At the r²SCAN level, MnWB$_4$ [R$\bar{3}$m, no. 166] shows a G of 188 GPa and a tensile modulus of 446 GPa.
At the HSE06 level, Cu3FeIn2Te6 [P-4m2] shows a calculated VBM–CBM gap of 0.84 eV.